Calculated properties

Within Buckingham (force field), TiO2 (P3121) (+3.6% biaxial strain in the (0001) plane) is found to have an energy relative to the unstrained cell of 6.175 meV/atom and a mean in-plane stress, positive in tension of 1.311 GPa.
Within MACE-MPA-0 (machine-learned potential), Zr4Al3C6 (P63/mmc) (uniaxial strain ε = +3% along [0001]) is found to have an energy relative to the unstrained cell of 10.80 meV/atom and a uniaxial stress, positive in tension of 9.211 GPa.
Within DFT (LDA), cubic perovskite BaTiO3 ((001) biaxial strain, ε = +1%) is found to have an energy relative to the unstrained cell of 2.734 meV/atom and a mean in-plane stress, positive in tension of 3.636 GPa.
Within DFT-PBEsol, HfO2 (P42/nmc) (uniaxial strain ε = +1% along [001]) is found to have an energy relative to the unstrained cell of 0.923 meV/atom and a uniaxial stress, positive in tension of 3.067 GPa.
cuprite (Cu2O) (ε = +1.5% along [001], all other strain components zero) was studied in PBE+D3(BJ), where its energy relative to the unstrained cell equals 0.969 meV/atom and its uniaxial stress, positive in tension equals 1.906 GPa.
Ti2AlN (P63/mmc) ((0001) biaxial strain, ε = -2%) was studied in PET-MAD-S 1.6 (machine-learned potential), where its energy relative to the unstrained cell equals 8.681 meV/atom and its mean in-plane stress, positive in tension equals -5.409 GPa.
LuInGa2O6 (P-3m1) ((0001) biaxial strain, ε = -2%) was studied in PBE+D3, where its energy relative to the unstrained cell equals 8.229 meV/atom and its mean in-plane stress, positive in tension equals -5.657 GPa.
Within PET-OMAD-S (machine-learned potential), AlTaO4 (C2/m) ((001) biaxial strain, ε = -2.4%) is found to have an energy relative to the unstrained cell of 17.57 meV/atom and a mean in-plane stress, positive in tension of -10.27 GPa.
Within PET-MAD-S 1.6 (machine-learned potential), MgZn2O3 (I-4m2) (+1% biaxial strain parallel to (100), zero out-of-plane strain) is found to have an energy relative to the unstrained cell of 2.282 meV/atom and a mean in-plane stress, positive in tension of 3.039 GPa.
Hf3Zr3Al2N2 (Amm2) (+3.6% biaxial strain in the (100) plane, other dimensions held) was studied in PET-OMat-S (machine-learned potential), where its energy relative to the unstrained cell equals 40.37 meV/atom and its mean in-plane stress, positive in tension equals 9.567 GPa.
Within PET-OMAD-S (machine-learned potential), Zn5Se4Te (I-4m2) (strained +3% in shear between [110] and [001]) is found to have an energy relative to the unstrained cell of 2.442 meV/atom and a shear stress of 1.105 GPa.
InGaAl2O6 (Cm) ((100) biaxial strain, ε = +1.5%) was studied in DFT-PBE, where its energy relative to the unstrained cell equals 3.749 meV/atom and its mean in-plane stress, positive in tension equals 3.691 GPa.